Simulation summary

compound	space group	theory	formation energy from the elements [eV atom⁻¹]	observed
CsNaLiCuTe2	P-4m2	HSE06+D3	-0.93	-
Ba2IrO4 (barium iridium oxide)	C2	DFT (r2SCAN)	-2.11	-
Cu6Sn5 intermetallic	C2/m	DFT (PBEsol)	-0.03	Cu6Sn5 (NiAs type, P63/mmc): formation enthalpy = -67.1 kJ/mol
Ba3HfO5 (barium hafnium oxide)	P3_121	hybrid DFT (HSE06)	-3.00	-
NaAgBeSiS4	I-4	DFT (r2SCAN)	-0.90	-
TiFeSb (titanium iron antimonide)	Pnma	DFT (r2SCAN)	-0.27	-
Rb2Pb2Ti2O7 (rubidium lead titanium oxide)	P-3m1	DFT (r2SCAN)	-2.41	-
calcium tellurate	P2/c	DFT (r2SCAN)	-1.93	-
CoNi5 intermetallic	P4/mmm	DFT (r2SCAN)	0.00	-
Cu2SiS3	C2	DFT (r2SCAN)	-0.52	-
KPt4CdSi2	I-42m	DFT (r2SCAN)	-0.40	-
Fe2HfAl intermetallic	Fm-3m	DFT (r2SCAN)	-0.18	-
Sc3Bi2I2 (scandium bismuth iodide)	R-3m	r2SCAN+D4	-1.07	-
S2O5	P1	HSEsol	-1.07	-
Ba24IrB8O24P7	P3m1	DFT (r2SCAN)	-2.44	-
KCa2Ni2Ru4P6	I4/mmm	DFT (r2SCAN)	-0.90	-
RuPdBe2	Pmma	DFT (PBEsol)	-0.41	-
Ni6Ag3Cd2In13	P3m1	DFT (r2SCAN)	-0.13	-
In15Se14 (indium selenide)	R-3	r2SCAN+rVV10	-0.58	-
ThNiRhGa2 intermetallic	P4/nmm	DFT (r2SCAN)	-0.77	-
Ga7NbO12	P-1	DFT (r2SCAN)	-2.10	-
K2MnRhH6 (potassium manganese rhodium hydride)	Fm-3m	DFT (r2SCAN)	-0.22	-
SrMgO2 (strontium magnesium oxide)	P4/mmm	r2SCAN+U	-2.74	-
Be4GeS6	I-42d	hybrid DFT (HSE06)	-0.94	-